DFT results

crystal	space group	method	result
HfZr<sub>3</sub>GaSi	C2	r2SCAN+SOC	volume per atom 19.7 A^3/atom
ScCuSeS	Cm	vdW-DF2	formation energy -1.28 eV atom⁻¹